DFT results

| Crystal | Case | Method | Remark | Core-level C 1s binding-energy shift (relative to C bonded to 3 H and Si in gaseous SiMeCl3, after adding the adsorbate-free surface's work function) [eV] | Final-state (screening) part of the C 1s shift (relative to C bonded to 3 H and Si in gaseous SiMeCl3, after adding the adsorbate-free surface's work function) [eV] |
|---|---|---|---|---|---|
| bare, unpassivated (001) surface of the C54 polymorph of TiSi2 | C atom (in CH3Cl2Si; bonded to 3 H and Si) of reacted SiMeCl3 (split into CH3Cl2Si (on Si and Ti) and Cl (on Ti)), adsorption density 0.64 nm⁻² | r2SCAN ΔSCF on r2SCAN+rVV10 geometries | not checked against measurements; the thin slab distorts; the surface is metastable, as it has a lower form; other products may be lower; a charge-transfer final state, so the main line may lie higher | -2.33 | -2.01 |